formula  symmetry  theory  net magnetic moment μ [μB/atom]
orthorhombic Ti2Cr3Ge4  Pnma, No. 62  DFT-r2SCAN  0.00
triclinic Sc3Zr3Si2P4S24Cl  P1, No. 1  r2SCAN+rVV10  0.00
monoclinic Rb7K2Pt2C4I5  C2/m, No. 12  r2SCAN+rVV10  0.00
monoclinic InMoO3  Cm, No. 8  DFT-r2SCAN  0.00